DFT results

crystal, system, functional, remark, "direct NMP hole capture cross section, 450 K, charge state -2 [cm²]"
bixbyite Sc2O3, "Vac_Sc defect, Sc site type: 6 × O at mean 2.12 Å, spin polarization 0 μB at q = -1 and 1 μB at q = -2, metastable minimum used for q = -2", HSE06 + one-dimensional multiphonon theory, "one charge is never the lowest (negative U); a lower electronic state was found; the carrier changes its orbital on the way; one vibration describes it poorly; other routes probably dominate; near or past the s-wave limit, so it only shows fast capture; such values missed their lab check badly, and real capture can be far faster", 2.9e-15